At the AM05 level, the (010) surface plane of ordered CdSe$_{0.6}$Te$_{0.4}$ in R3m (6.6 Å film) (remark: doubtful: it includes the strain energy of another functional's geometry) shows a γ$_{surf}$ of 0.31 J/m². According to HISS+SOC, the (11$\bar{2}$0) surface plane of YHfP$_2$ in R$\bar{3}$m (7.6 Å film) (remark: doubtful: it includes the strain energy of another functional's geometry) has a γ$_{surf}$ of 1.67 J/m². According to r2SCAN+D3(BJ)-ATM+SOC, the (110) surface plane of BiAsSe in Pnma (8.7 Å film) (remark: doubtful: it includes the strain energy of another functional's geometry) has a γ$_{surf}$ of 0.38 J/m². According to r2SCAN meta-GGA, the (10$\bar{1}$0) surface plane of ScAuSn in P6$_3$mc (7.8 Å film) has a γ$_{surf}$ of 1.40 J/m². According to r2SCAN meta-GGA, the (11-20) surface of PdNi2InSb in P3m1 (8.4 Å film) has a γ$_{surf}$ of 1.10 J/m². According to MACE-MPA-0 (machine-learned potential), the (010) surface plane of VO$_2$ in P$\bar{1}$ (5.0 Å film) has a γ$_{surf}$ of 0.53 J/m². According to HSE06 hybrid DFT, the (110) surface of Au4Al3 in I4/mmm (7.3 Å film) (remark: doubtful: it includes the strain energy of another functional's geometry) has a γ$_{surf}$ of 0.69 J/m². According to DFT-LDA, the (001) surface plane of Ti$_2$Ge in I4/mmm (14.3 Å film) (remark: doubtful: it includes the strain energy of another functional's geometry) has a γ$_{surf}$ of 1.74 J/m². According to DFT-LDA, the (001) surface of Hf2Ta3 in C2/m (14.5 Å film) (remark: doubtful: it includes the strain energy of another functional's geometry) has a γ$_{surf}$ of 2.30 J/m². According to HSE06 hybrid DFT, the (110) surface plane of TiTaMoRh in F$\bar{4}$3m (8.8 Å film) (remark: doubtful: it includes the strain energy of another functional's geometry) has a γ$_{surf}$ of 2.87 J/m². At the HSE06 hybrid DFT level, the (11$\bar{2}$0) surface plane of FeCo$_3$ in R$\bar{3}$m (4.9 Å film) (remark: doubtful: it includes the strain energy of another functional's geometry) shows a γ$_{surf}$ of 2.22 J/m². According to MACE-MPA-0 (machine-learned potential), the (100) surface of Nb4Ru in C2/m (12.9 Å film) has a γ$_{surf}$ of 2.63 J/m². At the r2SCAN meta-GGA level, the (001) surface plane of TaAsTe in Immm (6.4 Å film) shows a γ$_{surf}$ of 1.09 J/m². According to DFT (PBEsol), the (100) surface plane of Cu$_2$GeSe$_3$ in Cmc2$_1$ (5.8 Å film) has a γ$_{surf}$ of 0.29 J/m². At the DFT-LDA level, the (010) surface plane of Ni$_3$Cu$_7$ in C2/m (5.3 Å film) (remark: doubtful: it includes the strain energy of another functional's geometry) shows a γ$_{surf}$ of 2.33 J/m². At the DFT (PBEsol) level, the (10$\bar{1}$0) surface plane of Sc$_3$Pt$_2$Sn$_3$ in P$\bar{6}$2m (12.8 Å film) shows a γ$_{surf}$ of 1.50 J/m². According to PET-OMat-S (machine-learned potential), the (111) surface plane of Rb$_2$MnI$_6$ in Fm$\bar{3}$m (6.4 Å film) has a γ$_{surf}$ of 0.03 J/m². At the r2SCAN meta-GGA level, the (100) surface plane of BaMn$_2$Ge$_2$ in I4/mmm (6.0 Å film) (remark: doubtful: it includes the strain energy of another functional's geometry) shows a γ$_{surf}$ of 1.13 J/m². At the DFT (PBEsol) level, the (010) surface of HfNiGe in Pnma (7.7 Å film) shows a γ$_{surf}$ of 2.42 J/m². At the DFT-LDA level, the (110) surface plane of MoRuAl in I4mm (10.4 Å film) (remark: doubtful: it includes the strain energy of another functional's geometry) shows a γ$_{surf}$ of 2.76 J/m². According to r2SCAN meta-GGA, the (111) surface plane of Hf$_2$Ru$_6$C in Fm$\bar{3}$m (13.7 Å film) has a γ$_{surf}$ of 2.70 J/m². According to vdW-DF3-opt1, the (100) surface plane of BaCaZnBi$_2$ in Cmc2$_1$ (4.8 Å film) (remark: doubtful: it includes the strain energy of another functional's geometry) has a γ$_{surf}$ of 0.68 J/m². At the HSE06 hybrid DFT level, the (11$\bar{2}$0) surface plane of Au$_5$In$_2$Sb$_2$ in P$\bar{3}$m1 (8.2 Å film) (remark: doubtful: it includes the strain energy of another functional's geometry) shows a γ$_{surf}$ of 0.42 J/m². According to HSE06 hybrid DFT, the (110) surface of Sc4Rh3Cu in P4/mmm (4.5 Å film) (remark: doubtful: it includes the strain energy of another functional's geometry) has a γ$_{surf}$ of 1.49 J/m².